crystal; space group; system; theory; remark; result
MnPd3Ag4; Immm; -; r2SCAN; -; cell volume per atom 16.1 A^3/atom
PtSnHfTe6; No. 156; at 1.5 GPa; HSE06+D3(BJ); -; density of states within about 0.2 eV of the Fermi energy 0.212 states/eV per atom
ordered Cs3OCl0.5Br0.5; No. 65; -; PBEsol; -; harmonic mean of the directional hole effective masses 1.139 mₑ
ZnTa; No. 129; -; r²SCAN+rVV10; -; "density of states within about 0.2 eV of the Fermi energy 0.784 states/eV per atom; ⟨vF⟩ 4.491 10⁵ m/s"
ScIrSi3; I4mm; on the lattice of YIrSi3; PBEsol+SOC; -; computed band gap 0.00 eV
ordered K2Au2Sn0.5Si0.5; No. 5; -; AM05; doubtful: it includes the strain energy of another functional's geometry; formation energy -0.19 eV per atom
NiCa4Se5; No. 166; -; HSE06; -; net magnetization 0.20 μ_B/atom
Y4Ag2ZnGa; R-3m; +1.12% shear strain between [1-100] and [11-20]; r2SCAN; -; "density of states within about 0.2 eV of the Fermi energy 0.643 states/eV per atom; strain energy 0.303 meV per atom; shear stress σs 0.374 GPa"
C18H12ClN3O3; No. 2; at 8 GPa; DSH; -; computed smallest direct gap 3.572 eV
SrTaB4; P6/mmm; -; r2SCAN; -; "crystal density 7.768 g/cm³; avg. NN distance rNN 2.096 Å; lattice parameter along the a axis 3.126 Å; c 7.875 Å; mean Ta-site bond distance (CN = 12) 2.448 Å"
NiSrSO6; No. 149; -; evGW0@r²SCAN; -; computed band gap 3.23 eV
ordered Cu2Zn0.5Hg0.5SnSe2Te2; No. 38; -; WC; -; density of states within about 0.4 eV of the Fermi energy 0.202 states/eV per atom